| crystal | case | functional | remark | result |
|---|---|---|---|---|
| H_i near the a-Hf₀.₅Zr₀.₅O₂/a-SiO₂ interface | within amorphous Hf₀.₅Zr₀.₅O₂, 4.5 Å off interface 1, attached to 1 O in charge state q = +2, to 1 Hf and 1 Zr in charge state q = -2 | HSE06 | one site in one model; this method missed its lab check | isotropic O-17 hyperfine coupling of the atom with the most spin (charge state +2) -46.7 MHz |
| O_i near the a-SiO₂/a-InGaZnO₄ interface | 0.4 Å into the amorphous InGaZnO4 from interface 2, bonded to 1 O + 1 Si at charge +1, bonded to 1 Si + 1 Zn at charge -2 | HSE06 | one site in one model; this method missed its lab check | isotropic O-17 hyperfine coupling of the atom with the most spin (charge state +1) -52.7 MHz |
| an O vacancy with added 2 F near the interface of amorphous Al2O3 on amorphous InGaZnO4 | 0.2 Å into the amorphous InGaZnO4 from interface 1 | HSE06 | one site in one model; this method missed its lab check | isotropic O-17 hyperfine coupling of the atom with the most spin (charge state +1) -53.2 MHz |
| an O vacancy with 2 Al in place of 2 Hf beside it near the interface of monoclinic HfO2(001) on amorphous SiO2 | 0.7 Å into the monoclinic HfO2 from interface 1 | HSE06 | one site in one model; this method missed its lab check | isotropic O-17 hyperfine coupling of the atom with the most spin (charge state +1) -62.2 MHz |
| O_i near the a-HfO₂/a-In₃GaZn₂O₈ interface | 1.8 Å into the amorphous In3GaZn2O8 from interface 1, bonded to 1 Hf + 1 O at charge +2, bonded to 1 Hf + 2 Zn at charge -2 | HSE06 | one site in one model; its depth differs with its charge; this method missed its lab check | isotropic O-17 hyperfine coupling of the atom with the most spin (charge state +2) -44.0 MHz |